DFT results

r²SCAN on HSE06 geometries run on monoclinic HfO2, palladium at the hafnium position, charge -1, spin 1/2, about C1 symmetry, nucleus: O with 2 Hf at 1.99 to 2.06 Å and 1 Pd at 2.22 Å, 2.22 Å from the atom with the most spin (remark: in a test radical the isotropic part was over 25% off the all-electron value) finished: ¹⁷O A_iso = -97.3 MHz, anisotropic ¹⁷O hyperfine coupling constant b (A∥ = a + 2b) = -21.3 MHz